First-principles data

compound & system & method & remark & work function after adsorption [eV] \\
\hline
Ir(111), with a quarter layer of O in fcc hollows (2×2) & intact adsorbed HfCl4, coverage 0.98 per nm² & r2SCAN on r2SCAN+rVV10 geometries & - & 6.04 \\
bare Ru(0001) & reacted AlCl3 (split into AlCl2 (on Ru) and Cl (on Ru)), coverage 0.99 per nm² & r2SCAN on r2SCAN+rVV10 geometries & other products may be lower & 5.49 \\
Mo(110) surface with a 1/2 ML (2×1) oxygen overlayer in threefold sites & intact adsorbed B2H6, adsorbed at an areal density of 0.89/nm² & r2SCAN on r2SCAN+rVV10 geometries & at best metastable, as a reacted form is lower & 4.68 \\
bare NiSi(010), in the setting Pnma, whose b is the shortest axis & reacted MoOCl4 (split into Cl3MoO (on Ni and Si) and Cl (on Si)), coverage 0.89 per nm² & r2SCAN on r2SCAN+rVV10 geometries & the thin slab distorts; the surface is metastable, as it has a lower form; other products may be lower & 5.42 \\
bare, unpassivated (100) TiN & intact adsorbed imidazole, adsorbed at an areal density of 0.86/nm² & r2SCAN on r2SCAN+rVV10 geometries & - & 1.50 \\
clean Cu(111) surface & reacted AsCl3 (split into As (on Cu) and 3 × Cl (on Cu)), adsorbed at an areal density of 1.14/nm² & r2SCAN on r2SCAN+rVV10 geometries & other products may be lower & 5.29 \\
clean W(110) surface & reacted SiCl4 (split into ClSi (on W) and 3 × Cl (on W)), adsorbed at an areal density of 0.88/nm² & r2SCAN on r2SCAN+rVV10 geometries & other products may be lower & 4.71 \\
bare RuAl(110) & intact adsorbed O2, coverage 1.00 per nm² & r2SCAN on r2SCAN+rVV10 geometries & at best metastable, as a reacted form is lower & 5.14 \\
bare (001) surface of C54-TiSi$_2$ & intact adsorbed HfCp(NMe2)3, adsorbed at an areal density of 0.64/nm² & r2SCAN on r2SCAN+rVV10 geometries & the thin slab distorts; the surface is metastable, as it has a lower form; partly dissociated, with a bond stretched by over 18% & 3.35 \\